First-principles data

DFT (PBEsol) gives RbSnH (space group No. 11) a hole mass (harmonic mean over directions) of 0.634 m_e, a shear modulus (Hill average) of 8.10 GPa, a Young's modulus (Hill average) of 20.45 GPa, a Poisson's ratio (Hill average) of 0.263 and a longitudinal speed of sound in a polycrystal of 2.541 km/s.

DFT (PBEsol) predicts that LuRu$_2$ (space group No. 227) (remark: without LO-TO splitting) has a highest zone-center phonon frequency of 281 cm-1.

B3LYP predicts that Rb2MgCl4 (space group I4/mmm) has a calculated smallest direct gap of 6.765 eV.

optB86b-vdW predicts that ReMo2S5Te (space group Cm) has a density of states within about 0.4 eV of the Fermi level of 0.501 states/eV per atom.

DFT-LDA gives Au$_4$Cu$_2$Ga (space group No. 139) a density of states within about 0.2 eV of the Fermi level of 0.301 states/eV per atom.

DFT-LDA gives MoPt$_4$ (space group No. 87) a density of states within about 0.2 eV of the Fermi level of 0.884 states/eV per atom.

DFT-LDA gives SnSTe (space group No. 186) (under uniaxial strain of +2% in the [1-100] direction) (remark: doubtful: it relaxed to a cell whose proportions differ from the given one's by over 8%) a volume of 25 Å³/atom.

DFT (PBEsol) gives Sc$_3$HgGa$_2$ (space group No. 123) a bulk modulus of 86 GPa.